When In substituting for Ge (4-fold site) in gamma-Ge3N4 (space group Fd-3m) (1 in 12) is calculated with DFT-LDA (remark: doubtful: the moment doesn't fit the electron count, so bands are partly filled on this k-mesh), the M_tot per cell is 0.768 Bohr magnetons and the largest atomic spin magnetic moment is 0.107 Bohr magnetons. We ran r2SCAN meta-GGA on a (010) slab of TaNbCN (space group Cm) (slab thickness = 4.5 Å) and found that its workfunction is 4.1 eV. When a neutral Al-on-Zr antisite in D022 ZrAl3 (space group I4/mmm) (36-atom cell) is calculated with DFT (PBE), the D(E) averaged from about 0.4 eV below to about 0.4 eV above EF is 0.346 states/eV per atom. When TiIrO4 (space group Cmmm) is calculated with DFT (PBEsol), the a is 6.416 Å, the cell length b is 6.454 Å and the c is 3.065 Å. We ran PET-OMat-S (machine-learned potential) on CsLiBrCl (space group P4/nmm) and found that its enthalpy of formation is -1.9 eV per atom. We ran HSE06@PBE on BiSbSe3 (space group Pnma) and found that its calculated band gap Eg is 1.3 eV. When a Se_P center in cubic GaP (1-in-16 replacement) is calculated with DFT (PBEsol), the a is 5.462 Å, the mean distance between the dopant and its 4 nearest neighbours is 2.522 Å and the change in cell volume per atom is 1.125 %. When a (11-20) slab of Cs2FI (space group R-3m) (slab thickness = 7.2 Å) is calculated with DFT (PBEsol), the surface energy per unit area is 0.2 J/m². When a neutral Sb vacancy in In3GaSb4 (space group P-43m) (32-atom cell) is calculated with DFT (PBE), the average nearest-neighbor outward relaxation at the defect site is -0.230 Å and the maximum host-atom displacement is 0.636 Å. We ran HSE06 hybrid DFT on a (010) slab of YGaAl2N4 (space group C2/m) (slab thickness = 7.7 Å) and found that its calculated lowest direct band-gap energy E_dir is 0.781 eV. We ran DFT (PBE) on a (11-20) slab of hcp Ni (space group P6_3/mmc) (slab thickness = 6.2 Å) (remark: doubtful) and found that its D(E) averaged from about 0.2 eV below to about 0.2 eV above EF is 1.788 states/eV per atom. When a film, in (010) orientation, of MgZnO2 (approximately 11 Å in thickness, {10-10}-oriented in the parent hexagonal frame, tin in place of the outermost magnesium) is calculated with optB88-vdW, the calculated lowest direct band-gap energy E_dir is 2.505 eV. When Al5InAs5P (space group Cm) is calculated with DFT (PBEsol), the atomic volume is 23 Å^3/atom. When VAlO3 (space group R-3) is calculated with PET-OMat-S (machine-learned potential), the atomic volume is 10 Å^3/atom. When a (100) slab of YLuV2O8 (space group I-4m2) (slab thickness = 7.1 Å) is calculated with DFT (PBE), the ionization potential is 7.4 eV. When Cl substituting for S in InAlS3 (space group R-3) (1 in 18) is calculated with DFT (PBE), the a is 6.370 Å, the c is 17.53 Å, the mean distance between the dopant and its 4 nearest neighbours is 2.768 Å and the change in cell volume per atom is 2.134 %. When a (110) slab of RhCuAl2 (space group P4/mmm) (slab thickness = 6.3 Å) is calculated with PET-OMat-S (machine-learned potential), the surface energy per unit area is 1.3 J/m². When a Ni_Si⁰ center in VNiSi (space group F-43m) (24-site supercell) is calculated with DFT (PBEsol), the M_tot per cell is 2.678 Bohr magnetons and the largest atomic spin magnetic moment is 0.871 Bohr magnetons. We ran DFT (PBE) on an As_In⁰ center in InAlAsSb (space group Pmm2) (32-site supercell) and found that its average nearest-neighbor outward relaxation at the defect site is -0.022 Å and its maximum host-atom displacement is 0.089 Å. When In12P6BiSb4As (space group Cm) is calculated with DFT-LDA (remark: doubtful: it includes the strain energy of another functional's geometry), the alloy formation enthalpy from the Cm parent compounds In6P3Sb2As and In6P3BiSb2 is 0.972 meV/atom. We ran r2SCAN meta-GGA on Si4GeSn3 (space group P2) and found that its D(E) averaged from about 0.4 eV below to about 0.4 eV above EF is 0.043 states/eV per atom. When an I_Te center in Sn4S5Te2Se (space group Cm) (25% I-doped) is calculated with DFT (PBE), the D(E) averaged from about 0.4 eV below to about 0.4 eV above EF is 0.192 states/eV per atom. When P substituting for C (site 3 of 10) in TiSiC2 (space group Cm) (1 in 20) is calculated with r2SCAN meta-GGA, the substitutional energy is 1.6 eV. We ran SevenNet-l3i5+D3(BJ) (machine-learned potential) on a neutral Al-on-Cu antisite in chalcopyrite CuAlSe2 (space group I-42d) (32-atom cell, from the pure elements) and found that its E_f is 0.5 eV. When a Hg_In center (next to 4 N) in In4N3P (space group Pmm2) (12.5% Hg-doped) is calculated with DFT-LDA, the calculated electronic gap between occupied and empty levels is 0.000 eV. We ran PET-OMat-S (machine-learned potential) on MnAuZn2 (space group P4/mmm) and found that its C44 is 52.35 GPa, its isotropic Poisson ratio (VRH) is 0.333, its longitudinal sound speed in the polycrystalline material is 3.756 km/s, its vt (polycrystal) is 1.882 km/s and its θD^el is 255.2 K. We ran DFT-LDA on a B_C center (site 2 of 2) in V4AlC3 MAX phase (space group P6_3/mmc) (16.7% B-doped) and found that its D(E) averaged from about 0.4 eV below to about 0.4 eV above EF is 0.377 states/eV per atom. When As substituting for Se in 1T-PtSe2 (space group P-3m1) (under +1.6% of biaxial strain in the (0001) plane, 1 in 18) is calculated with DFT-LDA, the D(E) averaged from about 0.4 eV below to about 0.4 eV above EF is 0.255 states/eV per atom. When a (010) slab of FeAsS (space group P2_1/c) (slab thickness = 11.2 Å) is calculated with r2SCAN+rVV10 (remark: doubtful), the ionization potential is 5.0 eV. When a (110) slab of FeCoNi (space group I4mm) (slab thickness = 3.5 Å) is calculated with SevenNet-0 (machine-learned potential), the surface energy per unit area is 1.8 J/m². We ran DFT (PBE) on a N_O center (4-fold site) in SnSiO4 (space group Cmmm) (12.5% N-doped, +3% (010) epitaxial strain ({110} in tetragonal indexing)) and found that its a is 6.516 Å, its cell length b is 6.519 Å, its c is 3.067 Å, its mean distance between the dopant and its 4 nearest neighbours is 2.081 Å and its change in cell volume per atom is 0.741 %. When a (010) slab of Sc4AlInN6 (space group Pmmn) (slab thickness = 14.2 Å) is calculated with optB88-vdW, the calculated band gap Eg is 0.5 eV.